chalcopyrite ZnSiP2, antisite phosphorus on the zinc sublattice
functional: r²SCAN with HSE06 band edges
zero-phonon transition energy for hole capture by the q = 0 defect: 1.31 eV
lattice relaxation energy for hole capture by the 0 charge state: 0.46 eV
avg. phonon energy (h⁺ capture at q = 0): 29 meV
Huang–Rhys factor S (lower bound, hole capture, q = 0): 15.9
crossing-point barrier for nonradiative multiphonon hole capture by the center in charge state 0: 0.39 eV
emission peak energy for radiative hole capture in charge state 0: 0.85 eV

θ-Al2O3, diffusion of the Ga_{Al}-V_{Al} complex, triply negative
functional: RPA+ on r²SCAN's orbitals
remark: this method missed its lab check
migration energy along the [0 1 0] direction: 2.59 eV

Fe8Al2Si [C2/m, No. 12], Al_Fe + Fe_Al antisite pair, charge: 0
functional: r2SCAN meta-GGA
site-exchange energy for two neighboring atoms: -0.12 eV

B20 MnSi [P213], dilute P solute
functional: r2SCAN meta-GGA
remark: it replaces Si; with a chemical potential of -0.14 eV for the replaced atom
heat of solution with respect to the pure elemental solute: -0.23 eV

La3Au3Bi4 [I-43d], Bi vacancy
functional: r²SCAN+rVV10 with HSE06 band edges
trap level Et − Ev (+1/0): 0.48 eV
trap depth Ec − Et (+1/0): 0.29 eV
trap level Et − Ev (0/-1): 0.56 eV
trap depth Ec − Et (0/-1): 0.21 eV

Pb6B10O21 [P-1, No. 2], thallium at the lead position, lattice site 2i, frac. coords [0.34, 0.14, 0.7]
functional: r²SCAN with HSE06 band edges
trap level Et − Ev (+1/-1): 1.25 eV
trap depth Ec − Et (+1/-1): 3.11 eV

bulk 2H-MoS2, diffusion of the N_{S}-V_{S} complex, singly negative, unpaired electrons: 2
functional: RPA+ on HSE06's orbitals
remark: The program warned of gap_may_close, lost_moment and saved_state_not_lowest; this method missed its lab check
(0 0 1) in-plane migration barrier: 2.50 eV

Nb3B3C [Cmcm, No. 63], neutral vacancy on the carbon sublattice, C-rich
functional: r2SCAN meta-GGA
defect formation energy: 1.17 eV

LaNiC2(011) surface [Amm2, No. 38], terminated by a half layer of La over Ni
functional: r2SCAN meta-GGA
work function Φ: 1.91 eV

Sr2GeO4 [Fddd, No. 70], interstitial germanium, at the defect's most favorable μ limit
functional: r²SCAN with HSE06 band edges
remark: further charges may be stable
formation energy (EF = Eg/2): 2.80 eV

LaSbS2Br2 [P2_1/c, No. 14], zirconium at the lanthanum position, 4e site (0.38, 0.62, 0.26)
functional: r²SCAN+rVV10 with HSE06 band edges
number of unpaired spins in charge state +1: 0.00
number of unpaired spins in charge state 0: 1
number of unpaired spins in charge state -1: 0.00

MnGeO4(100) surface [Cmmm, No. 65], terminated by O over MnGeO2
functional: r²SCAN+U
surface energy σ: 1.33 J/m^2